Computed values

paraelectric antimony sulfoiodide, neutral sulfur monovacancy, supercell size: 24 atoms, reference: pure elements; r2SCAN+D3(BJ); formation enthalpy: 1.58 eV
tetragonal NaAuF$_{4}$ (sodium tetrafluoroaurate) (space group I4/mcm), neutral fluorine monovacancy, supercell size: 24 atoms, reference: pure elements; LDA (remark: doubtful: it includes the strain energy of another functional's geometry); formation enthalpy: 3.39 eV
orthorhombic CoNi$_{3}$Si$_{8}$ (space group Pmmm), neutral native nickel interstitial, supercell size: 24 atoms, reference: pure elements; GGA-PBEsol; formation enthalpy: 0.58 eV
trigonal SnGe$_{3}$Si$_{8}$ (space group P3m1), neutral germanium monovacancy (site 2 of 3), supercell size: 36 atoms, reference: pure elements; GGA-PBEsol; formation enthalpy: 3.05 eV
monoclinic ordered Sn$_{1.5}$Ge$_{1.5}$N$_{4}$ (space group Pm), neutral germanium monovacancy (site 2 of 3), supercell size: 28 atoms, reference: pure elements; SCAN (remark: doubtful: it includes the strain energy of another functional's geometry); formation enthalpy: 7.67 eV
monoclinic ordered In$_{0.4}$Ga$_{0.6}$As$_{0.6}$Sb$_{0.4}$ (space group Cm), neutral arsenic monovacancy (site 3 of 3), supercell size: 30 atoms, reference: pure elements; WC (remark: doubtful: it includes the strain energy of another functional's geometry); formation enthalpy: 1.43 eV
orthorhombic In$_{5}$GaAs$_{6}$ (space group Amm2), neutral indium monovacancy (next to 6 As, 1 Ga and 1 In), supercell size: 24 atoms, reference: pure elements; GGA-PBEsol; formation enthalpy: 0.93 eV
Rh2O3(II)-type aluminum oxide, neutral lithium interstitial defect, 40-atom supercell, O-rich conditions; r²SCAN (remark: doubtful: it includes the strain energy of another functional's geometry); formation enthalpy: 5.92 eV
Sb4Se3Te3 (space group Pm), neutral Te-on-Se antisite (site 1 of 6), 40-atom cell, from the pure elements; r2SCAN+D3(BJ)-ATM (remark: doubtful: it includes the strain energy of another functional's geometry); formation enthalpy: 0.33 eV
rhombohedral Al$_{7}$P$_{4}$As$_{3}$ (space group R3m), neutral phosphorus monovacancy (site 2 of 4), supercell size: 42 atoms, reference: pure elements; PBEsol+D3(BJ) (remark: doubtful: it includes the strain energy of another functional's geometry); formation enthalpy: 4.31 eV
monoclinic ordered Ga$_{0.875}$Al$_{0.125}$As (space group Cm), neutral arsenic monovacancy (site 2 of 6), supercell size: 32 atoms, reference: pure elements; GGA-PBE; formation enthalpy: 2.88 eV
zinc-blende InP (space group F-43m), neutral P vacancy, 32-atom cell, P-rich; PET-OMat-S (machine-learned potential); formation enthalpy: 2.17 eV
monoclinic ordered PtS$_{0.5}$SeTe$_{0.5}$ (space group Cm), neutral tellurium monovacancy, supercell size: 36 atoms, reference: pure elements; GGA-PBE (remark: doubtful: it includes the strain energy of another functional's geometry); formation enthalpy: 1.32 eV
monoclinic AlAuSb4O12 (space group P2/m), neutral V_Sb center (site 1 of 2), supercell size: 36 atoms, reference: pure elements; GGA-PBEsol (remark: doubtful: it includes the strain energy of another functional's geometry); formation enthalpy: 5.87 eV
orthorhombic HfZrNbN$_{3}$ (space group Imm2), neutral niobium monovacancy, supercell size: 30 atoms, reference: pure elements; GGA-PBE; formation enthalpy: 0.74 eV
C15 ZrV$_{2}$ (space group Fd-3m), neutral zirconium antisite on the vanadium site, 24-atom supercell, V-rich conditions; SevenNet-l3i5 (machine-learned potential); formation enthalpy: 0.56 eV
monoclinic ordered In$_{0.2}$Al$_{0.8}$Sb (space group Cm), neutral aluminum monovacancy (site 4 of 4), supercell size: 30 atoms, reference: pure elements; GGA-PBEsol; formation enthalpy: 1.83 eV
NbSi3C4 (space group R3m), neutral C vacancy (site 2 of 4), 32-atom cell, from the pure elements; rev-vdW-DF2 (remark: doubtful: it includes the strain energy of another functional's geometry); formation enthalpy: 0.75 eV
rhombohedral ordered Mg$_{0.5}$Cd$_{0.5}$Sn$_{0.5}$Si$_{0.5}$O$_{3}$ (space group R3), neutral magnesium monovacancy, supercell size: 70 atoms, reference: pure elements; GGA-PBEsol; formation enthalpy: 8.16 eV
trigonal ordered PtS$_{0.25}$Se$_{0.75}$Te (space group P3m1), neutral copper interstitial defect, supercell size: 36 atoms, reference: pure elements; LDA (remark: doubtful: it includes the strain energy of another functional's geometry); formation enthalpy: 1.10 eV
trigonal TiWCu (space group P3m1), neutral copper antisite on the tungsten site, supercell size: 27 atoms, reference: pure elements; SevenNet-l3i5 (machine-learned potential); formation enthalpy: 0.09 eV
trigonal ordered MoS$_{0.5}$Se$_{1.5}$ (space group P3m1), neutral selenium antisite on the molybdenum site (next to 6 Se), supercell size: 24 atoms, reference: pure elements; LDA (remark: doubtful: it includes the strain energy of another functional's geometry); formation enthalpy: 5.08 eV
trigonal Al$_{6}$As$_{5}$Sb (space group P3m1), neutral native arsenic interstitial, supercell size: 36 atoms, reference: pure elements; GGA-PBEsol (remark: doubtful: it includes the strain energy of another functional's geometry); formation enthalpy: 2.33 eV
Sr2H2ClBr (space group P4mm), neutral Br-on-Cl antisite, 24-atom cell, from the pure elements; GGA-PBE (remark: doubtful: it includes the strain energy of another functional's geometry); formation enthalpy: 0.53 eV
cubic NbCu$_{2}$ (space group Fd-3m), neutral niobium antisite on the copper site, 24-atom supercell, Cu-rich conditions; PET-MAD-S 1.6 (machine-learned potential); formation enthalpy: -0.16 eV
tetragonal Ta$_{2}$Si (ditantalum silicide) (space group I4/mcm), neutral tantalum antisite on the silicon site, 24-atom supercell, Ta-rich conditions; PET-MAD-S 1.6 (machine-learned potential); formation enthalpy: 2.24 eV
Pt4GeSi (space group C2/m), neutral Ge-on-Si antisite, 24-atom cell, from the pure elements; SevenNet-0 (machine-learned potential) (remark: doubtful); formation enthalpy: 0.87 eV
trigonal ordered HfS$_{1.5}$Se$_{0.5}$ (space group P3m1), neutral selenium monovacancy, supercell size: 24 atoms, reference: pure elements; LDA (remark: doubtful: it includes the strain energy of another functional's geometry); formation enthalpy: 1.49 eV
triclinic ordered AlTa$_{0.5}$Nb$_{0.5}$N$_{2}$O (space group P1), neutral nitrogen monovacancy (site 1 of 4), supercell size: 30 atoms, reference: pure elements; GGA-PBEsol; formation enthalpy: 4.30 eV
orthorhombic MgAlB$_{4}$ (space group Immm), neutral magnesium monovacancy, supercell size: 24 atoms, reference: pure elements; r²SCAN; formation enthalpy: 2.12 eV
hexagonal NbS$_{2}$ (niobium disulfide) (space group P6$_{3}$/mmc), neutral niobium monovacancy, 24-atom supercell, Nb-rich conditions; rev-vdW-DF2 (remark: doubtful: it includes the strain energy of another functional's geometry); formation enthalpy: 5.53 eV
α-zirconium monosilicide (space group Pnma), neutral silicon monovacancy, 32-atom supercell, Zr-rich conditions; LDA (remark: doubtful: it includes the strain energy of another functional's geometry); formation enthalpy: 1.27 eV